## 4H-SiC, complex of a C antisite on the Si site and the Si vacancy, 4H polytype, charge -2, spin 1, on the hexagonal site of Si and the quasi-cubic site of Si, about C1 symmetry
DD-PBE0 on HSE06 geometries results
remark: such values missed their lab check; not corrected for spin contamination; D's sign means little
electron spin dipole-dipole part of the fine-structure parameter D: 2228 MHz
magnitude of the zero-field splitting parameter E (spin-spin contribution only): 683 MHz